Computed values

Task: estimate the r2SCAN meta-GGA result for Ba5Cu2 (C2/c).
Answer: mean atomic volume 45.0 Å³/atom

Q: What does r2SCAN meta-GGA give for TaV2Sn (P4/mmm)?
A: The mean atomic volume is 16.8 Å³/atom.

Q: What does r2SCAN+U give for Na3NiIn2O6 (C2/m)?
A: The mean atomic volume is 11.6 Å³/atom.

Task: estimate the r2SCAN meta-GGA result for Rh3GaB (P6_3/mmc).
Answer: mean atomic volume 12.8 Å³/atom

Q: What does r2SCAN meta-GGA give for La2PaPuN6 (P2_1/c)?
A: The mean atomic volume is 15.2 Å³/atom.

Q: What does r2SCAN+rVV10 give for YGaTe3 (Ama2)?
A: The mean atomic volume is 35.6 Å³/atom.

Q: What does r2SCAN+rVV10 give for CsIn2AcBr6 (R3)?
A: The mean atomic volume is 39.7 Å³/atom.

Task: estimate the r2SCAN meta-GGA result for Sc6GeS3 (P21/m).
Answer: mean atomic volume 19.8 Å³/atom

Q: What does r2SCAN meta-GGA give for Sc6Al2C (Fm-3m)?
A: The mean atomic volume is 19.9 Å³/atom.

Task: estimate the r2SCAN meta-GGA result for Ag14ZnSb (Amm2).
Answer: mean atomic volume 17.6 Å³/atom

Q: What does r2SCAN+U give for Cu6NbO8 (F222)?
A: The mean atomic volume is 12.7 Å³/atom.

Task: estimate the r2SCAN meta-GGA result for Ta3Mo13 (Amm2).
Answer: mean atomic volume 16.0 Å³/atom

Q: What does r2SCAN meta-GGA give for Fe5Co3 (R-3m)?
A: The mean atomic volume is 11.4 Å³/atom.

Q: What does r2SCAN+rVV10 give for Tl2TiCl5F (I4mm)?
A: The mean atomic volume is 24.6 Å³/atom.

Q: What does r2SCAN+rVV10 give for C18H8CuF4N2O4 (P-1)?
A: The mean atomic volume is 10.1 Å³/atom.

Task: estimate the r2SCAN meta-GGA result for TiTaCr4 (F-43m).
Answer: mean atomic volume 13.4 Å³/atom

Task: estimate the r2SCAN meta-GGA result for SrGe2F6 (C2/c).
Answer: mean atomic volume 18.8 Å³/atom

Q: What does r2SCAN meta-GGA give for AgRuTaO6 (P312)?
A: The mean atomic volume is 12.2 Å³/atom.

Q: What does r2SCAN+U give for V5O12 (P1)?
A: The mean atomic volume is 11.0 Å³/atom.

Task: estimate the r2SCAN meta-GGA result for Zn2VO4(OH) (Pnma).
Answer: mean atomic volume 10.8 Å³/atom

Q: What does r2SCAN+rVV10 give for Ba3Hf2Se7 (Cmmm)?
A: The mean atomic volume is 29.1 Å³/atom.

Q: What does r2SCAN meta-GGA give for Pd15Zn4Bi (P4/mmm)?
A: The mean atomic volume is 15.1 Å³/atom.

Task: estimate the r2SCAN meta-GGA result for ScZr2Ir2 (Cmcm).
Answer: mean atomic volume 18.3 Å³/atom

Task: estimate the r2SCAN meta-GGA result for Sc6RuPt5 (Cmmm).
Answer: mean atomic volume 17.4 Å³/atom